Calculations on the (110) surface of Hg2CdSeS2 (space group Cmc21) with r2SCAN+rVV10 yield a surface formation energy of 0.34 J/m2.
With r²SCAN, we obtain for the (112) surface of tetragonal Cu2PS4 (space group I-4) a surface formation energy of 0.40 J/m2.
With r²SCAN, we obtain for the (001) surface of tetragonal TbTiGe (space group I4/mmm) a surface formation energy of 0.89 J/m2.
Calculations on the (101) surface of Li2BaSnS4 (space group I-42m) with r²SCAN yield a surface formation energy of 0.55 J/m2.
Calculations on the (111) surface of pyrochlore Lu2Zr2O7 (space group Fd-3m) with r²SCAN (remark: perhaps lowered by a distortion) yield a surface formation energy of 1.32 J/m2.
With r2SCAN+rVV10, we obtain for the (10-10) surface of Ta3AsTe3 (space group P63/m) a surface formation energy of 0.91 J/m2.
Calculations on the (101) surface of Be8Cd8Sn16AsP31 (space group P1) with r²SCAN yield a surface formation energy of 0.83 J/m2.
Calculations on the (100) surface of triclinic tricalcium aluminate (Ca3Al2O6) (space group P1) with r²SCAN (remark: perhaps lowered by a distortion) yield a surface formation energy of 1.20 J/m2.
Calculations on the (31-1) surface of monoclinic Cd2Ge2AsP3 (space group C2) with r²SCAN yield a surface formation energy of 0.76 J/m2.
With r²SCAN, we obtain for the (11-22) surface of trigonal Ta6CN2 (space group P-31m) a surface formation energy of 3.22 J/m2.
Calculations on the (10-11) surface of rhombohedral Hg5Se4S (space group R3m) with r²SCAN yield a surface formation energy of 0.25 J/m2.
With r²SCAN, we obtain for the (110) surface of tetragonal CaMgGa3 (space group I-4m2) a surface formation energy of 0.94 J/m2.
With r²SCAN, we obtain for the (20-21) surface of wurtzite indium nitride a surface formation energy of 1.73 J/m2.
Calculations on the (01-1) surface of triclinic Li15CuTa16O48 (space group P-1) with r²SCAN (remark: perhaps lowered by a distortion) yield a surface formation energy of 1.03 J/m2.
Calculations on the (312) surface of MgZn4Te5 (space group I-4) with r²SCAN yield a surface formation energy of 0.33 J/m2.
With r2SCAN+rVV10, we obtain for the (111) surface of tetragonal Pb3Ge (space group P-4m2) (remark: perhaps lowered by a distortion) a surface formation energy of 0.43 J/m2.
With r²SCAN, we obtain for the (100) surface of tetragonal Sr4Ca11MgO16 (space group I4/mmm) a surface formation energy of 0.66 J/m2.
Calculations on the (20-21) surface of hexagonal Sc2NiSi3 (space group P6/mmm) (NSP calculation) with r²SCAN yield a surface formation energy of 1.33 J/m2.
With r²SCAN, we obtain for the (103) surface of tetragonal Y2IrAl8 (space group P4/mmm) a surface formation energy of 1.37 J/m2.
With r²SCAN, we obtain for the (23-1) surface of Mg8Hg3CdSe12 (space group P1) a surface formation energy of 0.43 J/m2.
Calculations on the (20-1) surface of monoclinic Tl2PbZrSe4 (space group C2/c) with r²SCAN yield a surface formation energy of 0.25 J/m2.
Calculations on the (001) surface of Y4HfN5 (space group I4/m) with r2SCAN+rVV10 yield a surface formation energy of 1.40 J/m2.
With r²SCAN, we obtain for the (012) surface of orthorhombic Y3Cu11 (space group Immm) a surface formation energy of 1.40 J/m2.
Calculations on the (0001) surface of rhombohedral Zr5Sn2C3 (space group R-3m) with GGA-PBEsol yield a surface formation energy of 1.98 J/m2.
With r²SCAN, we obtain for the (20-21) surface of trigonal Ag3In2 (space group P-3m1) a surface formation energy of 0.75 J/m2.
Calculations on the (100) surface of monoclinic Ca2Sn3O8 (space group C2/m) with r²SCAN yield a surface formation energy of 0.85 J/m2.
With r²SCAN, we obtain for the (100) surface of orthorhombic HfIr2 (space group Cmmm) a surface formation energy of 2.75 J/m2.
With r²SCAN, we obtain for the (01-12) surface of rhombohedral Ag3AsSe3 (space group R3c) a surface formation energy of 0.17 J/m2.
Calculations on the (100) surface of orthorhombic BiMn2O5 (space group Pbam) with r²SCAN yield a surface formation energy of 0.80 J/m2.
With r2SCAN+rVV10, we obtain for the (101) surface of orthorhombic YIrCu (space group Imma) a surface formation energy of 1.93 J/m2.
Calculations on the (011) surface of orthorhombic Sc4SeS2 (space group Cmcm) with r2SCAN+rVV10 yield a surface formation energy of 1.13 J/m2.
Calculations on the (001) surface of tetragonal Cu5Au7 (space group P4/mmm) with r²SCAN yield a surface formation energy of 0.86 J/m2.